When Cs₂Na₂Mg₄SbAs₃ [I4mm] (-3.6% biaxial (001) strain at constant perpendicular cell length) is calculated with DFT (PBEsol), the strain-induced change in total energy is 17.01 meV/atom and the ⟨σ∥⟩ (tension positive) is -2.764 GPa.

When Ba₂GaNbO₆ [Fm-3m] (biaxial ε∥ = +1.5%, (111) plane) is calculated with DFT (r2SCAN), the strain-induced change in total energy is 6.561 meV/atom and the ⟨σ∥⟩ (tension positive) is 5.217 GPa.

We ran DFT (PBEsol) on KRbLaYTe₄ [P2/m] (+1.6% biaxial (001) strain at constant perpendicular cell length) and found that its strain-induced change in total energy is 3.929 meV/atom and its ⟨σ∥⟩ (tension positive) is 1.028 GPa.

We ran r2SCAN+D3(BJ)-ATM+SOC on Cd₅Hg₃S₈ [P3m1] (biaxial ε∥ = -2%, (0001) plane) and found that its strain-induced change in total energy is 5.919 meV/atom and its ⟨σ∥⟩ (tension positive) is -1.882 GPa.

When GaB3Sb2As2 [Cm] (+1% uniaxial strain along [010]) is calculated with PET-OMAD-S (machine-learned potential), the strain-induced change in total energy is 0.838 meV/atom and the uniaxial stress (tension positive) is 1.427 GPa.

We ran rigid-ion Morse (force field) on BaSiO3 [R-3m] (+2.4% biaxial strain in the (11-20) plane) and found that its strain-induced change in total energy is 12.99 meV/atom and its ⟨σ∥⟩ (tension positive) is 6.800 GPa.

We ran PET-OMAD-S (machine-learned potential) on InGaTe [P3m1] (-2% uniaxial deformation along [0001]) and found that its strain-induced change in total energy is 0.467 meV/atom and its uniaxial stress (tension positive) is -0.331 GPa.

When Ga₄Te₃Se [P3m1] ([0001], [11-20] shear strain component = +1.5%) is calculated with MACE-MPA-0+D3(BJ) (machine-learned potential), the strain-induced change in total energy is 0.282 meV/atom and the shear stress σs is 0.210 GPa.

We ran DFT-LDA on 2H-WTe₂ (uniaxial strain ∥ [0001]: +1.6%, transverse dimensions constant) and found that its strain-induced change in total energy is 0.896 meV/atom and its uniaxial stress (tension positive) is 0.711 GPa.

We ran DFT (r2SCAN) on GaAl₃AsSb₃ [P3m1] (-1.2% uniaxial deformation along [0001]) and found that its strain-induced change in total energy is 1.491 meV/atom and its uniaxial stress (tension positive) is -1.433 GPa.

When K₂LiAlH₆ [Fm-3m] (biaxial ε∥ = +0.8%, (001) plane) is calculated with WC, the strain-induced change in total energy is 0.202 meV/atom and the ⟨σ∥⟩ (tension positive) is 0.487 GPa.

We ran PET-OMat-S+D3(BJ) (machine-learned potential) on HgZn₄Se₂Te₃ [R3m] (-2.4% uniaxial deformation along [11-20]) and found that its strain-induced change in total energy is 2.583 meV/atom and its uniaxial stress (tension positive) is -1.280 GPa.

We ran DFT (r2SCAN) on RbLiGa₂S₄ [I-4] (biaxial ε∥ = +2%, (100) plane) and found that its strain-induced change in total energy is 3.213 meV/atom and its ⟨σ∥⟩ (tension positive) is 1.053 GPa.

When BaZnBO3F [P-6] (+3% biaxial strain in the (11-20) plane) is calculated with DFT (r2SCAN), the strain-induced change in total energy is 9.981 meV/atom and the ⟨σ∥⟩ (tension positive) is 3.744 GPa.

When 3R-WSe₂ (biaxial ε∥ = +1%, (0001) plane) is calculated with rev-vdW-DF2, the strain-induced change in total energy is 2.426 meV/atom and the ⟨σ∥⟩ (tension positive) is 2.152 GPa.

We ran SevenNet-0 (machine-learned potential) on RbPtO₆Cl [P312] (-0.5% uniaxial deformation along [0001]) and found that its strain-induced change in total energy is 0.070 meV/atom and its uniaxial stress (tension positive) is -0.286 GPa.

When 1T-HfSe₂ (-1% uniaxial deformation along [11-20]) is calculated with PET-MAD-S 1.6+D3(BJ) (machine-learned potential), the strain-induced change in total energy is 0.888 meV/atom and the uniaxial stress (tension positive) is -1.145 GPa.

When tungstenite (WS₂) [P6₃/mmc] (-1.5% uniaxial deformation along [1-100]) is calculated with DFT-LDA, the strain-induced change in total energy is 3.198 meV/atom and the uniaxial stress (tension positive) is -3.919 GPa.

When MgCd4O5 [I4/m] (+2% biaxial strain in the (100) plane) is calculated with SevenNet-0 (machine-learned potential), the strain-induced change in total energy is 5.109 meV/atom and the ⟨σ∥⟩ (tension positive) is 3.072 GPa.

When PdSn₂ [Fm-3m] (-3% uniaxial deformation along [001]) is calculated with PET-OMAD-S (machine-learned potential), the strain-induced change in total energy is 4.162 meV/atom and the uniaxial stress (tension positive) is -2.076 GPa.

When PtS [P4₂/mmc] (biaxial ε∥ = -1.5%, (100) plane) is calculated with DFT (r2SCAN), the strain-induced change in total energy is 8.705 meV/atom and the ⟨σ∥⟩ (tension positive) is -5.027 GPa.

We ran DFT (r2SCAN) on InAlPAs [Pmm2] (-0.75% uniaxial deformation along [001]) and found that its strain-induced change in total energy is 0.285 meV/atom and its uniaxial stress (tension positive) is -0.497 GPa.

When ScGaAl₂N₄ [P-42m] (-3% uniaxial deformation along [001]) is calculated with MACE-MPA-0 (machine-learned potential), the strain-induced change in total energy is 4.860 meV/atom and the uniaxial stress (tension positive) is -4.057 GPa.

When Cs2LiInCl6 [P-3m1] (+1.5% uniaxial strain along [1-100], other dimensions held) is calculated with PET-OMat-S (machine-learned potential), the strain-induced change in total energy is 0.465 meV/atom and the uniaxial stress (tension positive) is 0.307 GPa.